BaCaHgSb2 (Cmc21) was studied in r2SCAN+SOC (remark: doubtful: the gap is so narrow that the bands may be inverted), where its hole mass (harmonic mean over directions) equals 0.140 m_e. Within HSE06, Ti3TaNb2Mo3Al3 (Cmm2) is found to have a calculated band gap of 0.0 eV. SrMgAu2Al2 (P-3m1) was studied in SevenNet-0 (machine-learned potential), where its volume equals 22 Å³/atom. LiAg (Fd-3m) was studied in PBEsol+SOC (remark: doubtful: it includes the strain energy of another functional's geometry), where its energy of formation equals -0.1 eV/atom.